Calculated properties

Compound & Case & Theory & Remark & Ga 2p XPS binding energy shift vs. the mean over Ga atoms in the defect-free film [eV] \\
\hline
Ga-Zn-O in the amorphous phase (Ga:Zn at. ratio 5:1) & Ga atom (neighbours O at 1.88, 1.90, 1.94, 1.96 and 2.05 Å; nearest metal Ga at 2.92 Å), melt-quench model no. 7, without defects & HSE06 ΔSCF on r2SCAN geometries & not checked against measurements; a learned potential made the glass & 0.06 \\